Relaxed structures from a DFT study of these cases:
- a Si dangling bond (backed by two Si and one O) with P in place of the Si near the interface of HfSiO4 on Si(001)
- a Si dangling bond (backed by two Si and one O) near the interface of HfSiO4 on Si(001)

They can include metastable forms and reference structures, such as a clean host or a free molecule. Learned potentials proposed many of the starting structures, and made any amorphous part.

A periodic cell (H3Hf19O88PSi122, charge -1, net moment 1 μB), relaxed in HSE06:
233
Lattice="10.8885 0 0 0 10.8885 0 -1.2979 0.0441 32.6726" pbc="T T T"
O 1.201 3.938 0.113
O 3.6 6.822 0.11
O 9.259 1.425 0.179
Si 4.829 5.774 0.446
Si 0.253 5.229 0.482
Si 5.624 10.247 0.466
Si 8.117 2.499 0.648
Si 10.359 0.34 0.717
Si 2.549 7.929 0.737
Si 7.43 8.659 0.659
Si 2.282 2.889 0.781
Si 6.487 1.24 1.78
Si 9.333 4.182 1.756
Si 6.453 6.872 1.813
Si 3.852 4.157 1.924
Si 3.844 9.528 1.876
Si 9.19 9.574 1.914
Si 1.047 1.411 2.072
Si 1.107 6.734 2.08
Si 7.892 5.491 3.108
Si 5.198 2.688 3.167
Si 10.56 8.175 3.246
Si 7.856 0.032 3.302
Si 10.584 2.846 3.313
Si 5.127 8.149 3.299
Si 2.473 10.885 3.255
Si 2.51 5.434 3.402
Si 6.567 4.088 4.516
Si 3.814 1.389 4.595
Si 9.227 1.426 4.625
Si 9.194 6.818 4.586
Si 1.083 9.526 4.591
Si 6.502 9.533 4.638
Si 1.087 4.105 4.703
Si 3.825 6.83 4.718
Si 10.614 0.031 5.939
Si 5.15 0.026 5.977
Si 2.45 2.713 6
Si 7.881 2.772 5.973
Si 5.221 5.429 5.96
Si 10.581 5.491 5.977
Si 2.427 8.2 6.005
Si 7.867 8.17 5.983
Si 6.523 1.394 7.317
Si 3.828 4.096 7.32
Si 1.056 6.839 7.337
Si 9.252 9.549 7.305
Si 1.079 1.358 7.351
Si 9.244 4.117 7.35
Si 6.534 6.801 7.363
Si 3.792 9.564 7.359
Si 2.435 0.02 8.732
Si 7.882 0.017 8.659
Si -0.282 2.739 8.696
Si 5.181 2.748 8.687
Si 2.446 5.471 8.653
Si 7.896 5.459 8.734
Si -0.289 8.198 8.691
Si 5.155 8.18 8.701
Si 3.83 1.401 10.047
Si 9.22 1.371 10.039
Si 1.109 4.113 10.028
Si 6.536 9.55 10.05
Si 6.522 4.092 10.083
Si 3.773 6.823 10.053
Si 9.258 6.839 10.07
Si 1.065 9.532 10.072
Si 5.176 0.034 11.407
Si 7.859 2.696 11.437
Si 2.501 2.789 11.388
Si -0.251 5.464 11.395
Si 5.144 5.473 11.409
Si 2.422 8.173 11.441
Si 7.892 8.195 11.427
Si -0.315 10.898 11.392
Si 1.116 1.389 12.632
Si 9.268 4.077 12.708
Si 3.836 4.128 12.83
Si 1.072 6.804 12.82
Si 6.499 6.834 12.759
Si 3.81 9.567 12.752
Si 9.23 9.561 12.811
Si 6.493 1.354 12.857
Si 2.426 0.077 14.041
Si -0.189 2.723 13.992
Si 7.861 5.403 14.03
Si 5.177 8.252 14.134
Si 5.151 2.744 14.238
Si 2.472 5.486 14.195
Si -0.312 8.18 14.16
Si 7.866 10.875 14.228
Si 9.415 1.346 15.368
Si 1.101 4.046 15.445
Si 9.088 6.829 15.416
Si 1.057 9.653 15.42
Si 3.654 1.423 15.536
Si 6.624 4.067 15.546
Si 3.847 6.9 15.528
Si 6.523 9.497 15.68
Si -0.494 5.303 16.555
P -0.57 10.601 16.631
Si 5.621 5.874 16.682
Si 8.386 2.937 16.773
Si 2.694 8.573 16.792
Si 4.892 10.801 16.811
Si 7.321 7.541 16.869
Si 2.111 2.572 17.015
O 9.367 4.194 17.196
O 3.825 9.661 17.491
O 0.297 6.189 17.655
O 1.047 1.581 17.762
O 5.381 0.795 18.104
O 8.147 2.075 18.096
H 5.239 5.508 18.066
O 2.066 8.212 18.254
O 2.698 3.227 18.38
O 7.627 7.516 18.48
Hf 0.585 7.165 19.293
O 3.188 0.652 19.602
Si 4.814 1.007 19.6
O -0.413 0.403 19.803
Hf 1.55 2.136 19.752
O 9.901 8.525 19.772
Hf 8.837 1.722 19.923
Hf 3.175 9.436 19.859
O 9.819 5.88 20.007
O 4.145 7.757 20.05
O -0.105 3.261 20.117
O 5.131 2.452 20.221
O 7.497 0.402 20.303
O 4.375 5.079 20.251
O 1.96 6.261 20.294
Hf 8.245 7.278 20.342
O 1.248 9.216 20.303
O 8.342 3.642 20.453
Si -0.259 9.83 20.478
O 5.206 10.538 20.47
Si 9.74 4.376 20.711
Si 3.527 6.39 20.702
O 2.718 3.163 21.024
Si 4.235 3.625 20.955
O 7.581 8.977 21.255
Si 6.621 10.364 21.425
O 7.041 6.233 21.658
O 1.356 0.948 21.822
O 3.156 9.768 22.023
O -0.632 9.884 22.049
O 9.316 1.659 22.092
O 9.979 4.731 22.288
O 3.619 6.62 22.282
O 9.279 7.35 22.344
O 4.89 3.883 22.473
Si 2.628 0.311 22.647
O 5.732 9.245 22.607
O 6.913 0.551 22.656
O 3.801 1.35 22.911
Si 8.006 1.667 23.105
Hf -0.194 0.411 23.243
Si 9.651 6.024 23.211
Hf 7.335 7.996 23.174
Hf 6.54 5.037 23.291
Hf 4.121 8.212 23.314
O 7.316 3.102 23.351
O 5.725 6.965 23.883
O 8.241 5.874 24.039
O 2.064 7.995 24.012
O 1.824 10.905 24.044
Hf 4.541 2.688 24.152
O 0.026 6.187 24.185
O 8.896 1.002 24.335
O 7.855 9.112 24.659
Si 1.321 6.831 24.878
O -0.244 10.047 24.927
O 5.651 1.339 25.012
O 5.614 4.386 25.157
O 2.419 5.686 25.236
O 3.928 9.213 25.187
O 3.001 3.14 25.312
Hf 1.699 9.464 25.665
Hf 8.852 10.327 25.762
Si 2.523 4.398 26.206
O 0.94 7.71 26.181
Si 5.898 1.113 26.564
Si 4.492 9.29 26.707
O 7.429 0.673 26.903
O 1.075 4.268 26.946
O -1.07 1.185 26.96
O 5.621 8.188 27.08
O 5.035 10.756 27.067
Hf 5.71 4.428 27.177
O 1.204 10.662 27.177
O 5.645 2.504 27.312
O 3.591 4.607 27.444
O 8.981 9.202 27.403
O 3.154 9.122 27.577
O 7.625 4.723 27.732
Si 0.201 0.776 27.813
O 1.116 2.009 28.415
O 5.184 6.142 28.64
Si 5.785 7.655 28.624
Hf 8.398 1.088 28.659
Hf 0.593 4.091 28.783
O 9.563 3.21 28.879
Si 8.469 8.898 28.892
Si 8.639 4.595 28.979
O 7.373 7.692 28.979
O 3.515 0.834 29.102
O -0.929 5.604 29.071
O -0.593 0.287 29.175
O 7.841 10.267 29.47
Si 2.287 1.689 29.599
O 5.246 3.804 29.58
O 4.901 8.547 29.619
Hf 3.685 5.034 29.702
O 1.608 5.711 29.653
Hf 3.344 9.762 29.68
O 7.184 2.073 29.785
O -1.099 8.5 29.822
O 2.396 3.304 29.896
O 1.598 8.782 29.944
O 7.723 4.548 30.325
Si 6.558 3.392 30.435
Hf 0.162 7.008 30.405
O 1.544 0.681 30.636
Hf 0.176 10.098 30.746
O 3.961 5.389 31.599
O 3.842 10.255 31.593
O -0.944 6.09 31.746
O 6.144 3.183 31.976
H 6.564 8.301 31.966
O 0.405 8.416 32.069
O -1.043 10.772 32.079
H 1.679 2.234 32.354

A periodic cell (H3Hf19O88PSi122, charge -2), relaxed in HSE06:
233
Lattice="10.8885 0 0 0 10.8885 0 -1.2979 0.0441 32.6726" pbc="T T T"
O 1.196 3.928 0.112
O 3.595 6.813 0.105
O 9.259 1.414 0.178
Si 4.826 5.767 0.446
Si 0.251 5.221 0.482
Si 5.622 10.239 0.47
Si 10.359 0.329 0.718
Si 8.119 2.489 0.651
Si 2.547 7.921 0.739
Si 7.426 8.65 0.665
Si 2.277 2.881 0.786
Si 6.484 1.233 1.781
Si 9.331 4.173 1.76
Si 6.447 6.863 1.817
Si 3.848 4.15 1.926
Si 3.841 9.52 1.879
Si 9.187 9.565 1.917
Si 1.043 1.402 2.076
Si 1.104 6.725 2.08
Si 7.887 5.48 3.112
Si 5.193 2.679 3.17
Si 10.556 8.163 3.249
Si 7.85 0.022 3.304
Si 10.579 2.835 3.318
Si 5.121 8.139 3.304
Si 2.468 10.875 3.26
Si 2.505 5.425 3.406
Si 6.561 4.077 4.521
Si 3.809 1.379 4.599
Si 9.219 1.416 4.628
Si 9.189 6.808 4.59
Si 1.077 9.513 4.595
Si 6.497 9.524 4.642
Si 1.082 4.095 4.707
Si 3.819 6.82 4.723
Si 10.603 0.015 5.939
Si 5.144 0.017 5.983
Si 2.443 2.701 6.006
Si 7.874 2.762 5.979
Si 5.214 5.418 5.965
Si 10.575 5.48 5.984
Si 2.42 8.189 6.012
Si 7.86 8.16 5.987
Si 1.066 1.34 7.348
Si 6.516 1.384 7.326
Si 3.822 4.085 7.327
Si 1.049 6.829 7.346
Si 9.243 9.537 7.316
Si 9.238 4.106 7.357
Si 6.528 6.79 7.367
Si 3.785 9.554 7.366
Si -0.291 2.718 8.696
Si 5.172 2.738 8.697
Si 2.439 5.458 8.662
Si 7.889 5.451 8.741
Si -0.297 8.186 8.703
Si 5.151 8.17 8.708
Si 2.419 10.897 8.733
Si 7.873 10.895 8.671
Si 3.81 1.388 10.046
Si 1.099 4.088 10.024
Si 9.211 1.359 10.052
Si 6.519 4.082 10.091
Si 3.767 6.817 10.06
Si 9.25 6.826 10.084
Si 1.056 9.523 10.084
Si 6.526 9.539 10.063
Si 5.146 0.022 11.406
Si 7.843 2.68 11.449
Si 2.489 2.776 11.397
Si -0.26 5.428 11.39
Si 5.143 5.47 11.413
Si 2.409 8.156 11.449
Si 7.9 8.201 11.443
Si -0.325 10.886 11.407
Si 1.105 1.378 12.652
Si 9.263 4.051 12.724
Si 3.831 4.122 12.83
Si 1.052 6.773 12.805
Si 6.5 6.835 12.762
Si 3.784 9.56 12.767
Si 9.234 9.56 12.849
Si 6.466 1.33 12.853
Si -0.205 2.694 14.031
Si 7.866 5.403 14.029
Si 2.397 0.058 14.076
Si 5.176 8.257 14.135
Si 5.146 2.738 14.228
Si 2.47 5.487 14.18
Si -0.29 8.176 14.172
Si 7.872 10.893 14.247
Si 9.412 1.304 15.418
Si 1.104 4.054 15.44
Si 9.091 6.84 15.408
Si 3.645 1.429 15.537
Si 6.625 4.064 15.535
Si 3.848 6.9 15.52
Si 1.006 9.642 15.451
Si 6.528 9.505 15.677
Si -0.498 5.309 16.546
P 10.064 10.337 16.454
Si 5.622 5.87 16.669
Si 8.395 2.949 16.764
Si 2.7 8.59 16.771
Si 4.894 10.812 16.809
Si 7.319 7.544 16.853
Si 2.138 2.616 17.024
O 9.372 4.207 17.209
O 3.828 9.677 17.52
O 0.296 6.193 17.653
O 1.064 1.657 17.787
H 5.232 5.497 18.049
O 5.383 0.814 18.101
O 8.111 2.127 18.11
O 2.101 8.198 18.249
O 2.755 3.266 18.386
O 7.627 7.519 18.473
Hf 0.596 7.184 19.27
O 3.194 0.676 19.613
Si 4.819 1.029 19.596
Hf 1.566 2.172 19.728
O -0.415 0.426 19.797
O 9.908 8.535 19.769
Hf 3.18 9.448 19.798
Hf 8.845 1.747 19.899
O 9.823 5.899 20.011
O -0.101 3.282 20.118
O 4.15 7.781 20.077
O 5.141 2.472 20.224
O 7.514 0.422 20.302
O 4.386 5.108 20.255
O 1.96 6.279 20.295
Hf 8.256 7.297 20.321
O 1.258 9.248 20.269
O 8.348 3.661 20.473
Si -0.251 9.852 20.453
O 5.217 10.56 20.464
Si 9.747 4.395 20.713
Si 3.524 6.409 20.706
Si 4.241 3.648 20.946
O 2.727 3.194 21.033
O 7.585 8.992 21.245
Si 6.631 10.385 21.409
O 7.051 6.25 21.657
O 1.358 0.97 21.825
O 3.159 9.78 22.016
O -0.615 9.896 22.032
O 9.324 1.676 22.096
O 9.993 4.751 22.291
O 3.609 6.625 22.291
O 9.282 7.37 22.354
O 4.902 3.902 22.468
Si 2.633 0.321 22.634
O 5.737 9.26 22.602
O 6.918 0.562 22.652
O 3.808 1.359 22.912
Si 8.009 1.68 23.099
Hf -0.19 0.427 23.219
Si 9.654 6.041 23.212
Hf 7.333 8.011 23.158
Hf 6.546 5.059 23.276
Hf 4.115 8.233 23.29
O 7.306 3.107 23.358
O 5.727 6.976 23.869
O 8.246 5.878 24.041
O 2.058 8.006 24.007
O 1.832 10.915 24.036
Hf 4.564 2.695 24.134
O 0.024 6.198 24.198
O 8.895 1.01 24.334
O 7.856 9.114 24.66
Si 1.323 6.842 24.88
O -0.239 10.056 24.916
O 5.663 1.344 25.01
O 5.626 4.401 25.16
O 2.423 5.698 25.241
O 3.926 9.212 25.188
O 3.024 3.153 25.301
Hf 1.694 9.478 25.641
Hf 8.856 10.335 25.746
Si 2.537 4.403 26.198
O 0.947 7.723 26.183
Si 5.903 1.117 26.561
Si 4.495 9.292 26.704
O 7.434 0.675 26.905
O 1.091 4.261 26.943
O -1.06 1.19 26.961
O 5.628 8.194 27.08
O 5.039 10.76 27.062
Hf 5.721 4.431 27.166
O 1.22 10.668 27.17
O 5.651 2.507 27.312
O 3.601 4.611 27.443
O 8.992 9.214 27.399
O 3.172 9.121 27.594
O 7.636 4.72 27.731
Si 0.212 0.774 27.808
O 1.124 2.007 28.419
O 5.196 6.143 28.64
Si 5.796 7.657 28.621
Hf 8.409 1.083 28.654
Hf 0.604 4.089 28.779
O 9.574 3.208 28.879
Si 8.482 8.899 28.884
Si 8.648 4.591 28.978
O 7.387 7.692 28.97
O 3.52 0.831 29.112
O -0.921 5.601 29.069
O -0.581 0.279 29.17
O 7.852 10.264 29.471
Si 2.292 1.687 29.605
O 5.253 3.801 29.587
O 4.92 8.545 29.627
Hf 3.696 5.032 29.698
O 1.616 5.71 29.65
Hf 3.356 9.754 29.677
O 7.195 2.071 29.781
O -1.088 8.495 29.816
O 2.403 3.304 29.897
O 1.608 8.781 29.949
O 7.732 4.544 30.324
Si 6.567 3.386 30.435
Hf 0.169 7.004 30.407
O 1.543 0.687 30.645
Hf 0.183 10.096 30.748
O 3.962 5.388 31.597
O 3.845 10.249 31.596
O -0.938 6.082 31.744
O 6.153 3.175 31.974
H 6.558 8.292 31.971
O 0.405 8.411 32.069
O -1.043 10.765 32.077
H 1.675 2.227 32.359
